{"compound": "monoclinic SnPtS2Se2", "space_group": "P2/m", "method": "r2SCAN+D3(BJ)", "volume [Å3/atom]": 22.5}
{"compound": "hexagonal WSeTe", "space_group": "P63mc", "method": "PBE+D3(BJ)", "volume [Å3/atom]": 21.8}
{"compound": "tetragonal LaB12Pb", "space_group": "P4/mmm", "system": "neutral missing B atom (site 2 of 3), periodic cell with 28 atoms", "method": "PBE", "electronic density of states near the Fermi level (within about 0.4 eV) [states/eV per atom]": 0.144}
{"compound": "hexagonal LiCaP(10-10) slab", "space_group": "P-62m", "system": "film 18.0 angstroms in thickness", "method": "r²SCAN", "calculated E_gap [eV]": 1.31}